First-principles data

We ran derived from diffusion Monte Carlo on cohesion (with LDA's fixed nodes) and from the RPA on formation and cohesion (on r2SCAN's orbitals) on monoclinic Si2B11P [Cm, monoclinic] and found that its amount by which the random phase approximation underestimates the cohesive energy is 0.38 eV atom⁻¹.

We ran derived from diffusion Monte Carlo on cohesion (with LDA's fixed nodes) and from the RPA on formation and cohesion (on r2SCAN's orbitals) on andalusite (Al2SiO5) and found that its amount by which the random phase approximation underestimates the cohesive energy is 0.29 eV atom⁻¹.

When SrCa(CO3)2 [R-3] is calculated with derived from diffusion Monte Carlo on cohesion (with LDA's fixed nodes) and from the RPA on formation and cohesion (on r2SCAN's orbitals), the amount by which the random phase approximation underestimates the cohesive energy is 0.34 eV atom⁻¹.

When rhombohedral AlBe2F7 [R-3, rhombohedral] is calculated with derived from diffusion Monte Carlo on cohesion (with LDA's fixed nodes) and from the RPA on formation and cohesion (on r2SCAN's orbitals), the amount by which the random phase approximation underestimates the cohesive energy is 0.25 eV atom⁻¹.